Calculated properties

Within DFT-PBEsol, K2CoPtF6 [No. 123] is found to have a volume of 14.7 Å³/atom.
As measured, unstrained HfN (NaCl type, Fm-3m) has a Young's modulus of 464 GPa. As measured, unstrained HfN (cubic, Fm-3m) has a shear modulus of 202 GPa. HfN [Fm-3m] (on the lattice of TiN) was studied in PW91, where its density of states within about 0.2 eV of the Fermi level equals 0.251 states/eV per atom, its mean Fermi velocity equals 12.61 10⁵ m/s, its shear modulus (Hill average) equals 253.0 GPa, its Young's modulus (Hill average) equals 662.5 GPa, its elastic constant C11 equals 1312 GPa and its elastic constant C12 equals 211.8 GPa.
Measurements on Pt (Fm-3m) find a C44 of 76.5 GPa (single crystal, 300 K). Pt [No. 225] was studied in rSCAN, where its elastic constant C44 equals 55.30 GPa.
LaScO3 [No. 156] was studied in DFT-r2SCAN, where its mean electron effective mass equals 0.97 m_e.